DFT results

r2SCAN+rVV10 predicts that an O atom (in CH3O3S; bonded to S, and to Si of the surface) of the adsorbed product of the step OH* + MeSO3H → O3SMe* + H2O on OH-terminated amorphous SiO2 (4.1 OH nm⁻²) (areal coverage of 0.69 per square nanometer) (remark: one small patch, and a learned potential made the glass; the surface is metastable, as it has a lower form; the product may have lower forms) has an oxygen–sulfur bond length of 1.58 Å, an O(adsorbate)-Si(surface) bond distance of 1.67 Å and a z coordinate relative to the highest non-hydrogen atom of the slab without adsorbate of -0.3 Å.
r2SCAN+rVV10 predicts that an O atom (bonded to S, and to Ru of the surface) of intact adsorbed MeSO3H on Ru(0001), with a quarter layer of O in hcp hollows (2×2) (coverage 0.99 per nm²) (remark: at best metastable, as a reacted form is lower) has an oxygen–sulfur bond length of 1.47 Å, an O(adsorbate)-Ru(surface) bond distance of 2.17 Å and a z coordinate relative to the highest non-hydrogen atom of the slab without adsorbate of 1.0 Å.
r2SCAN+rVV10 gives an O atom (bonded to S) of intact adsorbed MeSO3H on OH-terminated amorphous Al2O3 (7.2 OH nm⁻²) (areal coverage of 0.90 per square nanometer) (remark: one small patch, and a learned potential made the glass; the surface is metastable, as it has a lower form; at best metastable, as a reacted form is lower) an oxygen–sulfur bond length of 1.42 Å and a z coordinate relative to the highest non-hydrogen atom of the slab without adsorbate of 2.2 Å.